Calculated properties

When Bi2Mo2O7 (space group Fd-3m) is calculated with DFT (r2SCAN), the largest spin moment on one atom is 1.768 μB.

We ran DFT (r2SCAN) on Au5Sn (space group P2/m) and found that its elastic Debye temperature is 112.7 K.

We ran WC on Rb2Ag2ZrSe4 (space group C222) (at 4 GPa) and found that its calculated smallest direct gap is 1.870 eV.

When Hf3Co2Zr2Si5 (space group Pmm2) is calculated with DFT (r2SCAN), the energy of formation is -0.3 eV per atom.

When TaSi (space group Cmmm) is calculated with DFT (r2SCAN), the density of states within about 0.2 eV of the Fermi level is 0.387 states/eV per atom and the mean Fermi velocity is 8.814 10⁵ m/s.

We ran DFT (PBEsol) on CaK2Se2 (space group P-3m1) (+0.8% biaxial strain in the (10-10) plane) (remark: doubtful) and found that its hole mass (harmonic mean over directions) is 2.310 m_e.

When La3Au3Sb2AsH3 (space group R3) is calculated with DFT (r2SCAN), the volume is 20 Å³ per atom.

When GaIn4AsSb4 (space group R3m) is calculated with rMS-RPBEl, the density of states within about 0.2 eV of the Fermi level is 0.069 states/eV per atom.

We ran hybrid DFT (HSE06) on Ga5As2Sb3 (space group I-4m2) (+2.4% uniaxial strain along [110]) and found that its volume is 27 Å³ per atom.

When ordered AlAs0.875Sb0.125 (space group I-42m) is calculated with DFT (PBEsol), the calculated smallest direct gap is 1.179 eV.

When Au4Ag2Cd3 (space group C2/m) (-0.8% biaxial strain in the (010) plane) is calculated with MACE-MPA-0 (machine-learned potential), the energy relative to the unstrained cell is 0.789 meV/atom and the mean in-plane stress, positive in tension is -0.793 GPa.

We ran hybrid DFT (HSE06) on cadmium diarsenate (space group P-1) (on the lattice of Mg2As2O7) and found that its calculated band gap is 3.7 eV.

We ran rMS-RPBEl on TaRhCoZn (space group F-43m) and found that its energy of formation is -0.4 eV per atom.

When BaAgAlF6 (space group P312) is calculated with PET-MAD-S 1.6 (machine-learned potential), the volume is 16 Å³ per atom.

We ran GAM on In7PBi4Sb2 (space group R3m) and found that its density of states within about 0.4 eV of the Fermi level is 0.107 states/eV per atom.

We ran DFT (LDA) on Mg2RhIn (space group Cmcm) and found that its calculated band gap is 0.0 eV.